First-principles data

HISS+SOC gives RbNa$_2$AuO$_2$(100) surface (space group Pnnm) (11.2 Å thick) a computed band gap of 2.77 eV.